First-principles data

| Formula | Case | Functional | Result |
|---|---|---|---|
| gaseous NiPr2 | name: diisopropylaminyl radical | ωB97M-V//ωB97X-D3(BJ) | change in the cation's energy on relaxing from the neutral's geometry (the cation is rearranged) -4.14 eV |
| gaseous TiCl4(py) | name: tetrachloro(pyridine)titanium | ωB97M-V//ωB97X-D3(BJ) | change in the cation's energy on relaxing from the neutral's geometry -0.92 eV; change in the anion's energy on relaxing from the neutral's geometry -0.52 eV |